Simulation summary

scalar-relativistic MP2 gives a pair of neutral Fe and Hf atoms in vacuum (lowest-lying state found, central collision (b = 0), energy in the centre-of-mass frame) (remark: not checked against measurements) a distance of closest approach r0 at E = 300 eV of 0.833 Å. scalar-relativistic CCSD(T) gives a pair of neutral Rb and Nb atoms in vacuum (lowest-lying state found, central collision (b = 0), energy in the centre-of-mass frame) (remark: not checked against measurements) a distance of closest approach r0 at E = 10 eV of 1.751 Å, a distance of closest approach r0 at E = 30 eV of 1.478 Å, a distance of closest approach r0 at E = 100 eV of 1.173 Å, a distance of closest approach r0 at E = 300 eV of 0.906 Å, a distance of closest approach r0 at E = 1000 eV of 0.642 Å and a distance of closest approach r0 at E = 3000 eV of 0.4616 Å.